First-principles data

wurtzite aluminium nitride (P63mc), N_i-Zr_Al complex, charge +1, spin 1/2, about C1 symmetry, nucleus: Al with 4 N at 1.79 to 1.86 Å, 1.79 Å from the atom with the most spin by r²SCAN on HSE06 geometries => ²⁷Al nuclear quadrupole coupling constant (NQCC) 5.34 MHz, N↑ − N↓ in the atom's Voronoi cell 0.003 electrons
α-Al2O3 (R-3c), Tc on Al's site, charge -1, spin 1/2, about C3 symmetry, nucleus: Al with 6 O at 1.85 to 2.00 Å, 3.54 Å from the atom with the most spin, mean of 3 alike by PBEsol on HSE06 geometries => ²⁷Al nuclear quadrupole coupling constant (NQCC) -5.80 MHz, N↑ − N↓ in the atom's Voronoi cell 0.001 electrons